DFT results

Task: estimate the rVV10 result for NbMoTe4 (space group No. 187) (uniaxial [11-20] strain of -4.5%, laterally clamped).
Answer: DOS within ~0.2 eV of E_F 0.574 states/eV per atom and stress along the uniaxial loading direction (positive for tension) -5.028 GPa

Q: What does optB88-vdW give for Fe6PdNi (space group No. 123) (-3% (001) biaxial strain)?
A: The DOS within ~0.2 eV of E_F is 1.014 states/eV per atom, the spin polarisation in the vicinity of the Fermi level is -52.77 % and the maximum site-projected spin moment is 2.584 Bohr magnetons.